DFT results

* Ca2RhAg (Fm-3m): r2SCAN meta-GGA elastic stiffness C11 81.1 GPa, elastic stiffness C12 47.4 GPa, elastic stiffness C44 29.3 GPa